Computed values

compound & space group & method & mean energy of a set of vacancies [eV] \\
\hline
orthorhombic TaAl$_{2}$ & No. 62 & DFT (r2SCAN) & 1.57 \\
orthorhombic ZrReFe & No. 38 & DFT (r2SCAN) & 3.05 \\
tetragonal CaZn$_{4}$ & No. 139 & DFT (r2SCAN) & 1.08 \\
tetragonal Mn$_{2}$RuSi & No. 119 & DFT (r2SCAN) & 1.55 \\
tetragonal Co$_{2}$ZnSi & No. 123 & DFT (r2SCAN) & 1.07 \\
Ho3Ge4Si & P-62c & DFT (r2SCAN) & 1.26 \\
trigonal Pr$_{2}$CuGa$_{3}$ & No. 156 & DFT (r2SCAN) & 1.75 \\
Sc6Pt5Ag & Immm & DFT (r2SCAN) & 0.58 \\
hexagonal BaSr$_{2}$Al$_{5}$ & No. 194 & DFT (r2SCAN) & 1.14 \\
Fe6Ga2Al & P-3m1 & DFT (r2SCAN) & 0.12 \\
orthorhombic Zr$_{2}$Co$_{2}$Ga & No. 71 & DFT (r2SCAN) & 2.02 \\
tetragonal Fe$_{3}$Co$_{4}$Ge & No. 123 & DFT (r2SCAN) & 1.33 \\